According to DFT (PBEsol), Ba2N (dibarium nitride) [R-3m, rhombohedral] (under biaxial strain of +2% in the (0001) plane) has an a-axis length of 4.006 angstrom, a unit cell dimension c of 22.29 angstrom, a calculated density of 4.641 g/cm³, an avg. NN distance rNN of 2.735 angstrom, a distance from barium to the closest atom in its first coordination shell of 2.735 angstrom and a largest Ba–ligand distance in the first coordination shell of 2.735 angstrom. Experiment gives unstrained Ba2N (R-3m) a = 4.029, c = 22.425 Å (293 K).
According to MACE-MPA-0 (machine-learned potential), TiSe2 (titanium diselenide) [Pbcn, orthorhombic] has an E_form of -1.0 eV/atom.
According to DFT (PBEsol), cubic barium fluoride [Fm-3m, cubic] (external pressure of 8 GPa) has a calculated electronic band gap of 7.2 eV. When BaF2 (Fm-3m) at ambient pressure is measured, the band gap is 10.5 eV.
According to GW (G0W0 from PBE), AlBP2 [P3m1] has a calculated direct gap Eg,dir of 2.076 eV.
According to DFT (PBEsol), ScAuGe [P6_3mc, hexagonal] (under biaxial strain of -0.5% in the (0001) plane) (remark: doubtful) has a density of states N(E) averaged over approximately EF ± 0.2 eV of 0.182 states/eV per atom.
At the r2SCAN meta-GGA level, AlB2-type niobium diboride (+2% equibiaxial strain in (11-20), other strain components zero) shows an electron-phonon resistivity at 300 K of 13 μΩ·cm. Experiment gives unstrained NbB2 (hexagonal, P6/mmm) a resistivity of 32 μΩ cm.
At the DFT (PBEsol) level, AgCuAl [P3m1, trigonal] (remark: without LO-TO splitting) shows an ω_max(Γ) of 297 1/cm.
According to PBE0@PBE, NaTlO2 [R-3m, rhombohedral] (under biaxial strain of -1% in the (0001) plane) has a calculated direct gap Eg,dir of 2.596 eV.
According to DFT (PBEsol), ScYAl2N4 [R3m, rhombohedral] has an E_form of -1.5 eV/atom.
According to RPBE, ZnO [F-43m] (at 5 GPa) has a conduction-band effective mass of 0.13 m0. As measured, ZnO (wurtzite, P63mc) at ambient pressure has an electron mass of 0.24 m_e.
At the DFT (PBEsol) level, fluorite-type AuGa2 shows an average distance an electron travels between collisions at room temperature of 11.38 nm.
According to MACE-MPA-0 (machine-learned potential), YAlN2 [P3m1] has a c44 of 20.41 GPa, a Voigt-Reuss-Hill Poisson ratio ν_VRH of 0.385, a longitudinal wave speed cL in a polycrystal of 6.334 km/s, a polycrystalline shear wave velocity of 2.739 km/s and a ΘD (elastic) of 378.2 K.